DFT results

- La2SiO4 (P1): DFT (r2SCAN) formation energy -3.33 eV/atom
- NaSi2N3 (Cmc21): hybrid DFT (HSE06) formation energy -1.10 eV/atom
- BaCoPtO4 (R3): r²SCAN+U volume 14.4 Å³/atom
- BaZnSnSe4 (I-4): DFT (r2SCAN) volume 31.5 Å³/atom
- YScHfSe5 (P3m1): r²SCAN+rVV10 formation energy -1.80 eV/atom
- Mn2CoRh (Immm): DFT (r2SCAN) computed band gap 0.00 eV
- Y3InN4 (P2/m): DFT (r2SCAN) density 6.11 g/cm³, energy above competing phases 99 meV/atom, cohesive energy 5.63 eV/atom
- TlSbTe2 (R-3m): r²SCAN+rVV10 density 7.21 g/cm³, energy above competing phases -23 meV/atom, cohesive energy 2.76 eV/atom [lab value: density = 7.26 g/cm³]
- As2TeSeS (P21/c): optB86b-vdW volume 25.7 Å³/atom
- Y2FeMoO6 (P21/c): hybrid DFT (HSE06) computed band gap 1.62 eV
- ZnNiBO4 (Pnma), double counting: following, bands: pbesol, kelvin: 600: PBEsol+DMFT at 600 K magnetic ions' share of the states at the poorer edge of that gap 44 %
- Lu2V3Ge4 (Pnma), double counting: fixed, bands: pbesol, kelvin: 600: PBEsol+DMFT at 600 K with a fixed double counting, paramagnetic paramagnet's gap by DMFT 0.0 eV, mass enhancement by DMFT 1.36, electronic heat capacity coefficient γ by DMFT, per formula unit 15.7 mJ/(mol K²), paramagnet's largest lasting local moment along one axis by DMFT 0.38 μB, largest instantaneous local moment along one axis by DMFT 1.99 μB
- Co3AsP (Pnma): r²SCAN+rVV10 density 7.30 g/cm³, energy above competing phases 186 meV/atom, cohesive energy 4.50 eV/atom, states at Fermi level 0.63 per eV per atom
- MgZnBe4N4 (P-3m1): DFT (r2SCAN) magnetic moment 0.00 μB/atom
- VCo3Pd2(110) (Pmmm): DFT (r2SCAN) surface energy 1.78 J/m2
- NiPd2Cu (P4/mmm): DFT (r2SCAN) shear modulus 59 GPa, Young's modulus 159 GPa
- GeNbO4 (Cc): DFT (r2SCAN) formation energy -2.32 eV/atom
- FeIr (P4/nmm): r²SCAN with spin-orbit coupling, self-consistent self-consistent anisotropy constant K in r2SCAN 9.80 MJ/m³, self-consistent anisotropy energy per magnetic atom in r2SCAN 1.611 meV
- Zr2AgB3(0001) (R3m): DFT (r2SCAN) work function 3.39 eV
- FeCo2Cu (P4/nmm): DFT (r2SCAN) shear modulus 94 GPa, Young's modulus 240 GPa
- L21 LuCo2Sn: DFT (r2SCAN) magnetic moment 0.00 μB/atom
- ScIn3N4 (P63mc): DFT (r2SCAN) magnetic moment 0.00 μB/atom
- Hf2TiO3 (P-62m): r²SCAN+rVV10 bulk modulus 237 GPa
- PbFe2O4 (P21): hybrid DFT (HSE06) largest atomic moment 3.74 μB, magnetisation 0.00 T, lead of parallel spins over the best other order -288 meV per magnetic atom